First-principles data

DFT (PBEsol) gives γ-trisilicon tetranitride a relative energy E_rel (reference: I-43d structure) of -5.77 meV/atom.